Computed values

Within RPBE on rescaled r2SCAN geometries, Cl trapped at a vacancy in W (Im-3m) (vacancies in equilibrium, under 1 bar of Cl2, if no compound forms) (remark: not checked against measurements) is found to have a log10 of the chlorine solubility (atoms per host atom) at 100 °C of -65.3, a log10 of the chlorine solubility (atoms per host atom) at 400 °C of -37.7 and a log10 of the chlorine solubility (atoms per host atom) at 800 °C of -24.9.
F migration by the interstitial mechanism in TiSi2 (Cmcm) was studied in PBEsol on rescaled r2SCAN geometries (remark: not checked against measurements), where its migration barrier for 3D diffusion without ZPE correction equals 0.58 eV and its 3D diffusion barrier with r2SCAN zero-point correction equals 0.55 eV.
A loss peak (mostly the scissor of NH2 bonded to Si) in the infrared difference spectrum (after less before, reacting groups only, field normal to the surface, 20 cm-1 line width) of the step N-H* + MoF6 → N-MoF5* + HF on β-Si$_3$N$_4$(0001) functionalized with NH$_2$ at 6.0/nm² and NH at 6.0/nm² (computational cell 1.5 nm² in area) was studied in r2SCAN+rVV10 (remark: not checked against measurements; the product may have lower forms), where its infrared (IR) absorption intensity lost per simulation cell, as for one line of the same height equals 180 km/mol.
A free-standing 1.2 nm thick (110) film of CoAl (Pm-3m) (6 atomic layers, with 8.9 F atoms/nm² adsorbed in an ordered layer on the top face, 300 K, current along [001], by projection on atomic spheres) was studied in DFT-PBEsol, where its fraction of the ballistic conductance carried by the adsorbed F atoms equals 0.9 %, its ballistic conductance projected onto layer 1 from the top (Al + Co), normalized to the total equals 20.4 %, its ballistic conductance projected onto layer 2 from the top (Al + Co), normalized to the total equals 16.1 %, its ballistic conductance projected onto layer 3 from the top (Al + Co), normalized to the total equals 10.1 %, its ballistic conductance projected onto layer 4 from the top (Al + Co), normalized to the total equals 10.2 % and its ballistic conductance projected onto layer 5 from the top (Al + Co), normalized to the total equals 14.2 %.
Within CCSD(T)//ωB97X-D3(BJ), gaseous Al(SiH3)2 (name: bis(silyl)aluminium) (remark: not checked against measurements; spin-contaminated) is found to have a vertical electron affinity EA_v of 1.29 eV.
the gas-phase ligand-exchange TS for NbBr$_5$ + SiH$_2$Cl$_2$ → NbBr$_4$Cl + SiH$_2$BrCl (along the singlet reaction coordinate) was studied in ωB97X-D3(BJ), where its interatomic distance R(Si-Br) of the incipient bond equals 2.53 angstrom and its Mayer bond order of the forming Si-Br bond equals 0.61.
the reaction Ti(C6H6)2* → Ti(cyclo[CCHCHCHCHCH])(C6H6)* + H* on Si-terminated TiSi(210) (axes b < c < a) was studied in optB88-vdW//rev-vdW-DF2 (remark: this method puts whole depositions too far uphill), where its energy of reaction with all species adsorbed separately equals -0.49 eV.
Within DFT-r2SCAN, an ordered alloy with Ga substituting for 1 of 16 Si atoms in Si (Fd$\bar{3}$m) (charge-neutral Si$_{15}$Ga cell with F$\bar{4}$3m symmetry, under [111] uniaxial tensile stress, remaining stresses zero) is found to have a lateral strain normal to both the tensile axis and [1$\bar{1}$0] at 15% elongation of -2.1 %, a lateral strain normal to both the tensile axis and [1$\bar{1}$0] at 17.5% elongation of -2.1 %, a lateral strain normal to both the tensile axis and [1$\bar{1}$0] at 20% elongation of -2.3 % and a lateral strain normal to both the tensile axis and [1$\bar{1}$0] at 22.5% elongation of -2.5 %.
Within DFT-HSE06, a missing carbon atom in 3C-CSi (F$\bar{4}$3m) (global-minimum configuration found for each charge state) (remark: not checked against measurements) is found to have a hydrostatic strain-induced shift in formation energy for charge state q = 0 at ΔV/V = -1.5% of -55 meV, a hydrostatic strain-induced shift in formation energy for charge state q = 0 at ΔV/V = +1.5% of 44 meV, a formation energy relative to the unstrained crystal at -2% biaxial strain in the (001) plane, most stable orientation, defect charge 0 of -677 meV, a formation energy relative to the unstrained crystal at +2% biaxial strain in the (001) plane, most stable orientation, defect charge 0 of -182 meV, a formation energy at -1% strain under [110] uniaxial stress relative to the unstrained crystal, charge state 0, energetically most favourable orientation of -168 meV and a formation energy at +1% strain under [110] uniaxial stress relative to the unstrained crystal, charge state 0, energetically most favourable orientation of -51 meV.
Within rev-vdW-DF2 on r2SCAN+rVV10 geometries, the reaction Si-N + HF → Si-F + H-N of one molecule with one Si-N bond in Si-rich hydrogenated amorphous silicon nitride (a-SiN:H, 13 at.% H, Si$_{52}$N$_{56}$H$_{16}$ supercell) (single typical site: bond length 1.75 Å, Si under attack with 4 N neighbors, departing N with 3 Si neighbors and angles to the bond of 118° and 127°) (remark: the same calculation in r2SCAN+rVV10 missed its lab check on reaction energies; the glass is a bond-switching model; the attacked bond doesn't fully break) is found to have a ΔE$_r$ with respect to the isolated gas molecule and the empty glass host (exothermic if < 0) of 0.72 eV.
rhodium in place of an ruthenium atom in amorphous Ru$_{72}$B$_{28}$ (mean of the per-site values) was studied in PBEsol on r2SCAN geometries (remark: not checked against measurements; a learned potential made the glass), where its substitution energy with bulk Rh and bulk Ru as reference states equals -0.15 eV.
Within RPBE at r2SCAN's lattice, a missing silicon atom next to the hydrogen interstitial in zincblende GeSi (an ordered alloy, charge 0, Cs symmetry, local vibrational mode: the 3rd highest of 3, a bend or wag of H across its bond to Ge) is found to have a vibrational wavenumber in the harmonic approximation using a cell with 64 sites and a single k point of 455 cm-1.
a free pair of neutral beryllium and iron atoms (lowest electronic state found, relative to the separated-atom limit) was studied in scalar-relativistic Hartree-Fock (remark: not checked against measurements), where its interatomic potential energy U(r) at r = 1.4 Å equals 5.974 eV, its interatomic potential energy U(r) at r = 1.5 Å equals 4.548 eV, its interatomic potential energy U(r) at r = 1.6 Å equals 3.567 eV, its interatomic potential energy U(r) at r = 1.8 Å equals 2.191 eV and its interatomic potential energy U(r) at r = 2 Å equals 1.171 eV.
Within harmonic transition-state theory on rev-vdW-DF2, dissociation of adsorbed O$_2$ into 2 adsorbed O atoms on Rh(111) at a Cl precoverage of 6.0 nm⁻² (slab area 1.01 × 10⁻¹⁴ cm² per cell) (remark: this method missed its lab check on clean surfaces' barriers) is found to have a log₁₀ of the forward rate constant k$_f$ (s⁻¹) at 200 °C of 10.0, a log₁₀ of the forward rate constant k$_f$ (s⁻¹) at 300 °C of 10.5, a log₁₀ of the forward rate constant k$_f$ (s⁻¹) at 400 °C of 10.9 and a log10(k$_{rev}$/s⁻¹) at 300 °C, per site at unit coverages of -6.6.
the reaction Mo(PhEt)2* → Mo(cyclo[C(CHCH3)CHCHCHCHCH])(PhEt)* + H* on Mo(110) precovered with 9.1 O per nm² (1.75 nm² cell, PhEt: ethylbenzene) was studied in harmonic transition-state theory on r2SCAN+rVV10//rev-vdW-DF2 (remark: the same calculation in rev-vdW-DF2 missed its lab check on clean surfaces' barriers), where its log10(k$_{rev}$/s⁻¹) at 300 °C, per site at unit coverages equals -9.5.
Within RPBE on rescaled r2SCAN geometries, a freestanding 1.05-nm-thick (110)-oriented thin film of AlRh (Pm$\bar{3}$m) (thickness: 5 atomic layers, top-side adsorbate: ordered O at 8 atoms/nm², temperature: 300 K, transport direction: [1$\bar{1}$0]) (remark: not checked against measurements) is found to have a width-normalized ballistic conductance of 4.12 G₀/nm, a ballistic conductance per unit area of 0.299 ×10¹⁵ S/m², a Sharvin conductance per unit area relative to the bulk value of 0.713, a σ/σ$_{bulk}$ (same constant τ) of 0.430 and a ballistic conductance relative to the clean film along the same crystal direction of 0.781.
The reaction Al-N + HBr → Al-Br + H-N of one molecule with one Al-N bond in a-AlN (at one 2.06 Å bond picked as typical, with the attacked Al bonded to 4 N, and the leaving N to 5 Al at angles of 90°, 96°, 110° and 154° to the bond) was studied in PBE0-D3(BJ) on r2SCAN+rVV10 geometries (remark: a learned potential made the glass), where its computed Γ-point band gap of the cell before the molecule is introduced equals 4.14 eV.
Within transition-state theory on rev-vdW-DF2//r2SCAN+rVV10, Mo(CO)6 adsorbed on a full inhibitor layer of 2,2,6,6-tetramethyl-3,5-heptanedione (enol) (bound by Hthd + OH* → C11H19O2* + H2O; 1.4 per nm²), less one molecule per cell, on amorphous SiO2 with 4.1 OH per nm² (1.45 nm² cell) (remark: not checked against measurements; one patch of a glass that a learned potential made; the slab has a lower form; with estimated vibrations) is found to have an activation energy of non-dissociative desorption at 250 °C (Arrhenius) of 0.58 eV, a log10 k$_{des}$ (k$_{des}$ in s⁻¹) for desorption of the intact molecule at 150 °C of 9.4, a log10 k$_{des}$ (k$_{des}$ in s⁻¹) for desorption of the intact molecule at 250 °C of 10.8 and a log10 k$_{des}$ (k$_{des}$ in s⁻¹) for desorption of the intact molecule at 350 °C of 11.7.
Within HSE06 on r2SCAN geometries, an O atom (bonded to 2 In and 1 Zn; to 3 In and 1 Zn without the defect; 2.83 Å from the defect) at an O vacancy (charge 0; the missing O was bonded to 3 In and 1 Zn; nearest metals In at 1.7 Å, In at 1.9 Å, Zn at 2.2 Å, In at 2.7 Å and In at 3.5 Å) in amorphous indium gallium zinc oxide with an atomic ratio of In:Ga:Zn = 5:1:3 (remark: such values missed their lab check; a learned potential made the glass) is found to have a NQCC C_Q for ¹⁷O of -2.85 MHz.
Within DFT-r2SCAN, beryllium-doped HfO$_2$ in the polar Pca2_1 phase, Be on 6.25% of cation sites with compensating V_O on 3.12% of O sites (fully relaxed, single Hf$_{30}$Be$_2$O$_{62}$ SQS) (remark: not checked against measurements) is found to have an a lattice parameter of 5.228 angstrom, a unit-cell edge b of 5.041 angstrom and a c-axis length of 5.062 angstrom.
Within HSE06 on r2SCAN geometries, an O atom (bonded to 1 Ga and 3 Zn; 3.26 Å from the defect) at interstitial H (charge +1; as a hydroxyl; nearest metals Zn at 2.3 Å, Zn at 2.5 Å, Ga at 2.5 Å, In at 2.9 Å and Ga at 3.0 Å) in amorphous In-Ga-Zn oxide (In:Ga:Zn = 1:1:2) (remark: such values missed their lab check; a learned potential made the glass) is found to have a NQCC C_Q for ¹⁷O of 2.70 MHz.
Si–Si bond rupture in aqueous medium with HF$_2$⁻ as the etching species (silicon represented by the cluster Si(SiH$_3$)$_2$(OH)–SiH$_3$) (with 4 extra explicit water molecules and 1 M etchant, via an associative route) was studied in PBE0-D3(BJ)/SMD//B3LYP-D4 (remark: this method missed its lab check), where its reactant-complex free energy at 25 °C, referenced to the free reactants equals 16.3 kJ mol⁻¹, its free energy of activation from the separated reactants to the first transition state at 25 °C (Si–F bond formation with 2 hydrogen transfers) equals 55.7 kJ mol⁻¹, its ΔG for forming the first intermediate, an adduct, from the separate reactants at 25 °C equals 46.5 kJ mol⁻¹, its Gibbs free energy of the second intermediate (bond cleaved, new group on the central atom) relative to the separated reactants at 25 °C equals 70.6 kJ mol⁻¹, its ΔG(TS3, 2 H transfers) vs. separated reactants at 25 °C equals 72.9 kJ mol⁻¹ and its G$_{rel}$ of the product complex (25 °C, reference: infinitely separated reactants) equals -55.7 kJ mol⁻¹.
Cs adatom on free-standing DV-graphene with 4 rim C atoms exchanged for O was studied in rev-vdW-DF2 on r2SCAN+rVV10 geometries (remark: not checked against measurements), where its barrier to cross the sheet from its landing position equals 5.79 eV.
Within DFT-r2SCAN, SnO$_2$ (tetragonal, P42/mnm) with 2.08% Sb occupancy of the Sn site (5.7×10²⁰ cm⁻³) (regularly spaced neutral dopants, constrained to the pristine r2SCAN cell, no SO coupling) (remark: not checked against measurements) is found to have a free electrons per dopant of 1.